When orthorhombic Mg$_2$SrSi$_2$O$_7$ (Imm2, orthorhombic) is calculated with r2SCAN meta-GGA, the calculated density is 3.864 g cm⁻³, the mean NN distance is 1.825 angstrom, the cell length a is 3.660 angstrom, the b-axis lattice constant is 14.19 angstrom, the lattice constant c is 5.038 angstrom and the average nearest-neighbor distance at the 5-coordinate Si site is 1.747 angstrom. When orthorhombic TaSe$_2$F (Imma, orthorhombic) is calculated with mBEEF, the volume per atom is 25.4 A^3/atom.